Calculated properties

The Sr_B defect in hexagonal BN was studied in G0W0@r²SCAN + r²SCAN+rVV10 relaxation energies (remark: the host's gap may be too narrow; not converged with the cell's size; not checked against measurements), where its transition level above valence band (0/-1) equals 2.72 eV.
substitutional Sn on the W site next to Se vacancy in freestanding 2H-WSe2 monolayer was studied in rev-vdW-DF2 (remark: such values missed their lab check), where its transition level above valence band (+1/0) equals 0.01 eV, its transition level below conduction band (+1/0) equals 1.59 eV, its transition level relative to the vacuum level (+1/0) equals -5.30 eV, its transition level above valence band (0/-1) equals 0.81 eV, its transition level below conduction band (0/-1) equals 0.79 eV and its transition level relative to the vacuum level (0/-1) equals -4.51 eV.